DFT results

Compound; System; Functional; Remark; Result
fluorine-terminated silicon (110) with one Si-F bond per top-layer atom; "etch step (*Si)(*SiF)SiF2 + F2(g) → (*Si)SiF3 + *SiF2 (F2 breaking the Si-Si chain bond; once the site has reacted with 1 F2), 1.25 nm² slab model"; rev-vdW-DF2//r2SCAN+rVV10; not checked against measurements; "ΔE_ads prior to reaction (< 0 when bound) -0.12 eV; energy of reaction from isolated reactants to product at the most favorable site sampled -7.35 eV"
α-cristobalite SiO2(101) with a single-silanol surface concentration of 4.9 × 10¹⁴ cm⁻²; "reaction Ge-O-H* + AlMe3 → Ge-O-AlMe2* + CH4 (next cycle's ligand exchange; following O-H* + GeCl4 → O-GeCl3* + HCl and then O-GeCl3* + H2O → O-GeCl2(OH)* + HCl and then O-GeCl2(OH)* + H2O → O-GeCl(OH)2* + HCl and then O-GeCl(OH)2* + H2O → O-Ge(OH)3* + HCl; the grafted Ge is bonded to one O of the surface), lateral cell size 1.63 nm²"; HSE06-D3(BJ)//r2SCAN+rVV10 with a ωB97M-V cluster correction; not checked against measurements; "ΔE_ads of the pre-reaction complex (negative when bound) -1.20 eV; final-state energy with the by-product desorbed, referenced to the isolated reactants -2.02 eV; ΔE_rxn from separated reactants to products still adsorbed on the surface -2.30 eV; volatile by-product desorption energy 0.29 eV"
hydrogen-terminated germanium (110) with one Ge-H bond per top-layer atom; etch step (*Ge)(*GeH)2GeF + H2O(g) → (*GeH)2GeF(OH) + *GeH (H2O breaking the Ge-Ge back bond), 1.36 nm² slab model; rev-vdW-DF2//r2SCAN+rVV10; not checked against measurements; "ΔE_ads prior to reaction (< 0 when bound) -0.28 eV; ΔE_rxn from isolated reactants to product 0.30 eV"